DFT results

Compound  Symmetry  Method  Largest sphere-integrated spin magnetisation [μ_B]
Ra2InRuO6  Fm-3m  DFT-r2SCAN  1.56
Rb2NpSnTe4  P2/m  r2SCAN+rVV10  3.38